When a neutral Zn vacancy (V_{Zn}) in spinel ZnCr2Se4 (relative to the pure elements, supercell of 28 atoms) is calculated with PBE, the defect formation energy is 1.6 eV.